First-principles data

Within ωB97M-V without VV10//ωB97X-D3(BJ), gaseous S(NEt2)2 (name: bis(diethylamido)sulfur) (remark: not checked against measurements) is found to have an average static electronic dipole polarizability of 20.7 Å³.